Calculated properties

r²SCAN run on TiPt5P in P4/mmm finished: density ρ = 16.45 g/cm^3, ΔE vs. competing phases = 4 meV atom⁻¹, E_coh = 5.94 eV/atom, Fermi-level density of states = 0.50 per eV per atom